Crystal & Symmetry & Case & Functional & Average volume per atom [Å^3/atom] \\
\hline
Ti₂NbV₃N₆ & R3 & - & PET-OMat-S (machine-learned potential) & 9.6 \\
TaW₂N₃ & R32 & - & DFT (LDA) & 10.0 \\
Pd₂CuZn & P1̄ & - & DFT-HSE06 & 14.1 \\
Hf₂ZrCrN₂ & Amm2 & - & DFT-PBEsol & 13.8 \\
LaMn2O6 & P-31m & - & BEEF-vdW & 12.5 \\
SrZnTeO₅ & C2/c & - & DFT-PBEsol & 13.6 \\
InGa₄P₂Sb₃ & R3m & at 4 GPa & DFT-PBEsol & 24.6 \\
Ga₄PAsSb₂ & P4̄m2 & - & SCAN+rVV10 & 24.8 \\